Crystal; Symmetry; System; Functional; Result; expt.
FeBi₂TiO₆; C2/m, no. 12; -; PET-OMat-S (machine-learned potential); lowest optical phonon at the zone centre (negative if imaginary) -239.7 cm⁻¹; -
ordered Cd₀.₅Zn₀.₅S; P3m1, no. 156; -; Stillinger-Weber (force field); lowest optical phonon at the zone centre (negative if imaginary) 98.32 cm⁻¹; -
ZrCu₂SiO₆; R3, no. 146; -; MACE-MPA-0 (machine-learned potential); lowest optical phonon at the zone centre (negative if imaginary) 85.54 cm⁻¹; -
TiWAl4; Amm2; -; MACE-MPA-0 (machine-learned potential); lowest optical phonon at the zone centre (negative if imaginary) 130.2 cm⁻¹; -
trizirconium tetranitride; I-43d, no. 220; -; DFT-PBEsol; "lowest optical phonon at the zone centre (negative if imaginary) 60.23 cm⁻¹; mean electronic relative permittivity 7.371; long-wavelength refractive index (mean over directions) 2.715; birefringence (extraordinary less ordinary index) 0.000"; Zr3N4 (phase not stated): refractive index 3.2
GaInPAs; Pmm2, no. 25; +0.75% equibiaxial strain in (001); DFT (LDA); lowest optical phonon at the zone centre (negative if imaginary) 65.11 cm⁻¹; -
ScNO₄; I4₁/amd, no. 141; -; MACE-MPA-0 (machine-learned potential); lowest optical phonon at the zone centre (negative if imaginary) 36.19 cm⁻¹; -
BiLiGe₂O₆; P4/mmm, no. 123; P = 3 GPa; PET-OMat-S (machine-learned potential); lowest optical phonon at the zone centre (negative if imaginary) -199.6 cm⁻¹; -
ordered NiS₀.₅Se₀.₅; P-6m2, no. 187; -; r2SCAN+rVV10; lowest optical phonon at the zone centre (negative if imaginary) 102.0 cm⁻¹; -
rhombohedral elemental antimony; -; -; PBE+D3; lowest optical phonon at the zone centre (negative if imaginary) 103.1 cm⁻¹; -
AlB2-type vanadium diboride; P6/mmm, no. 191; uniaxial strain ε = +1.6% along [1-100]; DFT (r2SCAN); lowest optical phonon at the zone centre (negative if imaginary) 445.5 cm⁻¹; -
PbHgSe2; -; sheet, +0.75% biaxial strain in its plane; PET-MAD-S 1.6 (machine-learned potential); lowest optical phonon at the zone centre (negative if imaginary) 11.79 cm⁻¹; -